SevenNet-0 (machine-learned potential) gives Tl2Ti2O7 (C2/m) a Debye temperature (elastic) of 271.1 K.

DFT-PBEsol gives TiSn3C4 (R3m, #160) a Debye temperature (elastic) of 454.5 K.

hybrid DFT (HSE06) gives Sc2PO (R-3m) a Debye temperature (elastic) of 602.8 K.

MACE-MPA-0 (machine-learned potential) predicts that Ba2PbV6O18 (C222) has a Debye temperature (elastic) of 277.1 K.

DFT-PBEsol predicts that W2Al (I4/mmm, #139) has a Debye temperature (elastic) of 361.5 K.

DFT-PBEsol gives HgMg3S3Se (R3m, #160) a Debye temperature (elastic) of 240.2 K.

hybrid DFT (HSE06) predicts that In2S2Te (Cc, #9) has a Debye temperature (elastic) of 167.6 K.

DFT-PBEsol gives TlPbI3 (R-3, #148) a Debye temperature (elastic) of 62.20 K.

PET-MAD-S 1.6 (machine-learned potential) predicts that Al2AsSb (Pmm2, #25) has a Debye temperature (elastic) of 322.3 K.

DFT-PBEsol predicts that Lu3InS6 (R3, #146) has a Debye temperature (elastic) of 251.4 K.

DFT-PBEsol predicts that Rh2ZnGa (P4/mmm) has a Debye temperature (elastic) of 420.1 K.

DFT-PBEsol gives B2CS (I-42d, #122) a Debye temperature (elastic) of 1323 K.

DFT-PBEsol predicts that Ba2AgCuS4 (P4/mmm, #123) has a Debye temperature (elastic) of 272.1 K.

DFT (LDA) predicts that Al4PAs2Sb (P-4m2, #115) has a Debye temperature (elastic) of 377.8 K.

DFT-PBEsol predicts that Mo2RuNi (P4/mmm, #123) has a Debye temperature (elastic) of 485.3 K.

DFT-PBEsol predicts that La4Y2O9 (P-3m1, #164) has a Debye temperature (elastic) of 339.1 K.

DFT-PBEsol predicts that CaGa2SiP4 (I-42m) has a Debye temperature (elastic) of 292.5 K.

Experimentally, MgB2 (P6/mmm) has a Debye temperature of 750 K (AlB2 type, calorimetric, specific heat). DFT (r2SCAN) predicts that AlB2-type MgB2 (P6/mmm, #191) has a Debye temperature (elastic) of 1057 K.

PET-OMat-S (machine-learned potential) gives Ta2AlSn3 (Fmm2, #42) a Debye temperature (elastic) of 249.7 K.

DFT-PBEsol gives ScInN2 (P4mm, #99) a Debye temperature (elastic) of 623.1 K.

DFT-PBEsol gives Ta3AlC (Cmcm, #63) a Debye temperature (elastic) of 379.8 K.

DFT-PBEsol gives Cr5Cu (Cmmm, #65) a Debye temperature (elastic) of 491.8 K.

DFT-PBEsol predicts that Cu2CaGeS4 (I-42m, #121) has a Debye temperature (elastic) of 249.8 K.

DFT-PBEsol predicts that MgGeS3 (R-3) has a Debye temperature (elastic) of 393.6 K.